Simulation summary

the reaction MoO2F2* + Al* → MoO2F* + AlF* on Mo(110) by optB88-vdW//rev-vdW-DF2 (remark: the same calculation in rev-vdW-DF2 missed its lab check) => activation barrier from the separately adsorbed reactants 0.12 eV